Calculated properties

a 5-atom Pd cluster on hydroxylated α-Al2O3(0001), with 15.3 bridging OH per nm², lowest heaped or upright form by r2SCAN+rVV10 → minimum intra-cluster Pd-Pd bond length 2.53 Å, shortest bond length to surface H 2.01 Å, net Bader charge of the cluster 0.01 e, net spin magnetization of the cluster by Hirshfeld partitioning 1.9 Bohr magnetons, cluster adhesion energy referenced to the unrelaxed gas-phase cluster in its supported shape (positive means bound) 2.58 eV
aqueous cleavage of the B-O bond of [B(OH)2F-OSiH3]⁻ (a cluster model of borosilicate glass) by water (helped by H3PO4), dissociative reaction path, 1 M etchant, 3 added explicit waters by ωB97M-V/SMD//B3LYP-D4 (remark: this method missed its lab check) → electronic complexation energy (reactant complex minus separated reactants) -61.2 kJ mol⁻¹, electronic energy of the first transition state relative to the separated reactants (B-O breaks) -39.0 kJ/mol, electronic energy of the intermediate relative to the separated reactants (with the bond broken and nothing in its place) -53.8 kJ/mol, ΔE‡_elec (separated reactants → TS2, B–O bond formation) -39.2 kJ mol⁻¹, electronic energy change from the isolated reactants to the product complex -60.2 kJ mol⁻¹
3.4 C atoms per nm² between two CsCl-type NiAl(110) crystals, stack order bottom → top, close-packed rows ∥ by PBEsol (remark: the same calculation in r2SCAN missed its lab check; an idealized interface) → work of separation W_sep at the weakest plane 3.32 J/m^2
clean (110) surface of molybdenum, reaction MoO2Cl2 → MoO2Cl2* (between the inhibitors) at a full inhibitor layer of ethanol (bound by EtOH → C2H5O* + ½ H2; 5.9 per nm²), 1.54 nm² of surface per supercell by optB88-vdW//r2SCAN+rVV10 (remark: not checked against measurements; the inhibitors move aside, over an unknown barrier; the top may be a constrained point on the way into the layer) → transition-state energy relative to the separated reactants -0.87 eV
B20 CoSi (space group P213, no. 198), substitutional gold on the cobalt site by r²SCAN (remark: not checked against measurements) → defect relaxation volume 9.7 Å3, rate of change of formation energy with (001) in-plane biaxial tensile strain -184 meV/%, formation energy change per unit tensile strain under [100] uniaxial stress -67 meV/%
fluorinated hexagonal La2O3(0001), with 15.0 F per nm², band of the skeletal bend at La bonded to five F and three O (mixed with the antisymmetric La-F stretch of F bonded to three La; skeletal bend at La bonded to six F and two O; the lower in wavenumber of 2 such; one mode per cell), computational cell 1.2 nm² in area by rev-vdW-DF2 (remark: such values missed their lab check in r2SCAN+rVV10; one of several forms of this termination) → wave number (harmonic) 432 1/cm
aqueous cleavage of the Si-O bond of Si(CH=CH2)(OH)2-OSiH3 (a cluster model of a low-k film or a silane's monolayer) by H3PO4, 3 extra explicit H2O, [etchant] = 1 M, second alternative to the lowest path found, associative by r2SCAN-D4/SMD//B3LYP-D4 (remark: this method missed its lab check) → free energy of activation ΔG_act (25 °C, max. rise from reactants or any prior minimum) 80.6 kJ mol⁻¹
reaction Ru(EtCp)(dmpd)* → Ru(EtCp)* + dmpd* on Ru(0001) precovered with 0.6 dmpd per nm², 1.59 nm² cell, dmpd: 2,4-dimethylpentadienyl by harmonic transition-state theory on optB88-vdW//rev-vdW-DF2 (remark: the same calculation in rev-vdW-DF2 missed its lab check on clean surfaces' barriers; the path may rise further; only an estimate, as no saddle converged; may be too fast, as any rise to the separated fragments isn't counted; further bonds break past the saddle) → log10 of the forward rate constant in s⁻¹ at 200 °C 2.4, log10 of the forward rate constant in s⁻¹ at 300 °C 4.0, log10 of the forward rate constant in s⁻¹ at 400 °C 5.2